Calculated properties

Compound; System; Theory; Remark; Mo character of the CBM [%]; Conduction-band-edge spin splitting ΔEc (minority − majority) [eV]
Zn2SnO4 (P4122) with 25% of the Sn sites occupied by Mo (3.1×10²¹ cm⁻³); periodic neutral impurities, r2SCAN lattice of the undoped host, spin-orbit coupling neglected; HSE06 on r²SCAN geometries; not checked against measurements; 3.3; 0.032